First-principles data

monoclinic Sn5Ge4Si3 (#8)
functional: DFT (r2SCAN)
formation energy: 0.15 eV per atom